rev-vdW-DF2 gives Sn4PtSe10 (P-3m1) (+3% uniaxial strain along [11-20], other dimensions held) a calculated band gap of 0.0 eV. PBE gives Li<sub>4</sub>CuCoO<sub>4</sub> (P2/m) (-1% (001) biaxial strain) a calculated band gap of 0.0 eV.